When Zr2WO7 in C2/m is calculated with r2SCAN+rVV10, the atomic volume is 14 A^3/atom.

We ran r2SCAN+rVV10 on BiSbF in P-1 and found that its ΔE_f is -1.1 eV atom⁻¹.

We ran r2SCAN+rVV10 on Sn2IrO6 in Pbcn and found that its computed direct band gap is 0.69 eV.

When MgCN2 in R-3m is calculated with derived from diffusion Monte Carlo on cohesion (with LDA's fixed nodes) and from the RPA on formation and cohesion (on r2SCAN's orbitals), the RPA underbinding in the cohesive energy is 0.22 eV atom⁻¹.

We ran DFT (r2SCAN) on Sr2Fe3PoO6 in P42/mmc and found that its computed band gap is 1.3 eV.

We ran DFT (r2SCAN) on CdSnBr6 in R-3 and found that its D_calc is 4.90 g cm⁻³, its decomposition energy ΔE_d (compound minus competing phases) is 88 meV/atom and its cohesive energy per atom is 2.33 eV atom⁻¹.

We ran DFT (r2SCAN) on Sr2CoSe4 in Pc and found that its atomic volume is 26 A^3/atom.

When Ni3Cr4NbO12 in P1 is calculated with r2SCAN+U, the shear modulus G is 97 GPa and the Young's modulus E is 251 GPa.

We ran r2SCAN+U on CaTi2O4 in I41/a and found that its net magnetization is 0.0 μB per atom.

When Ag5(BF4)2F4 in P-1 is calculated with DFT (r2SCAN) (remark: the magnetic order is undecided), the net magnetization is 0.1 μB per atom.

When Li12AgTi5Si6O29 in P4mm is calculated with hybrid DFT (HSE06), the computed band gap is 1.0 eV.

We ran DFT (r2SCAN) on Pa3C4 in I-43d and found that its atomic volume is 15 A^3/atom.